DFT-r2SCAN run on monoclinic Cs₂Ti₅O₁₁ (C2/m), window: 120 400 finished: differential Raman cross-section per unit volume of the most intense peak between 120 and 400 cm⁻¹ = 109.8 10⁻⁹ per cm and steradian, total Raman scattering efficiency in the 120–400 cm⁻¹ range (excluding LO modes) = 680.9 10⁻⁹ per cm and steradian, area of the most intense Raman band in the 120–400 cm⁻¹ range as a percentage of the full-spectrum area = 7 %, maximum phonon frequency ω_max at the Gamma point (no NAC) = 950 cm⁻¹
DFT-r2SCAN run on rhombohedral ScOCl (R3̄m) finished: differential Raman cross-section per unit volume of the most intense peak between 120 and 400 cm⁻¹ = 283.3 10⁻⁹ per cm and steradian, total Raman scattering efficiency in the 120–400 cm⁻¹ range (excluding LO modes) = 479.3 10⁻⁹ per cm and steradian, area of the most intense Raman band in the 120–400 cm⁻¹ range as a percentage of the full-spectrum area = 43 %